Formula  Symmetry  System  Theory  Ionization potential (IP) [eV]
Zn4CdSe2Te3  Cm  (010) slab, 4.2 Å film  hybrid DFT (HSE06)  6.10